First-principles data

| crystal | space group | case | method | result |
|---|---|---|---|---|
| Ba1 Te4 Tl2 | P4/nbm, no. 125 | - | PBEsol | G_H 8.18 GPa; Young's modulus E in the Hill approximation 21.71 GPa; C11 35.28 GPa; C12 14.72 GPa; C13 12.22 GPa; C33 39.12 GPa |
| Cs2 F6 Na1 Rh1 | Fm-3m, no. 225 | +4.5% isotropic strain within the (001) plane | r2SCAN | density 4.780 g/cm³; mean distance to the closest neighbouring atom 2.250 Å; d_min(F–first shell) 1.996 Å; maximum first-shell F–neighbour separation r_max 2.011 Å; perpendicular strain ε_⊥ along the (001) normal -3.191 % |
| S1 Se5 V1 Zr2 | Cm, no. 8 | - | LDA | net magnetization 0.12 Bohr magnetons per atom |
| As2 Br1 Ca4 H1 | R-3m, no. 166 | - | HSE06 | calculated band-gap energy 2.14 eV |